Calculated properties

(001)-oriented anatase TiO₂ after surface hydroxylation (4.7 × 10¹⁴ terminal OH groups/cm²), Ti atom (in C4H12N2Ti; bonded to 2 N, and to 3 O of the surface) of the adsorbed product of the step O-H* + O-Ti(NMe2)3* → (O)2Ti(NMe2)2* + HNMe2 (earlier: Ti(NMe2)4 binds at O-H and loses NMe2 as HNMe2), 0.78 nm⁻² coverage by PBEsol ΔSCF on r²SCAN+rVV10 geometries (remark: its lab check passed, but had no case like this; the real surface's full reconstruction is left out; the product may have lower forms; less sure for a transition metal in a compound) => Ti 2p3/2 core-level shift with respect to the substrate line -1.05 eV